Simulation summary

Task: estimate the r²SCAN+U result for Bi$_{2}$FeF$_{8}$ in C2/m.
Answer: m$_{e}$* 1.30 m_e

Task: estimate the r2SCAN meta-GGA result for Bi$_{2}$Mg$_{4}$O$_{9}$ in P-3c1.
Answer: m$_{e}$* 0.35 m_e

Task: estimate the r2SCAN meta-GGA result for SrSbO$_{2}$F in P2$_{1}$/m.
Answer: m$_{e}$* 0.89 m_e

Task: estimate the r²SCAN+rVV10 result for Ca$_{6}$Te$_{5}$ in C2/m.
Answer: m$_{e}$* 0.57 m_e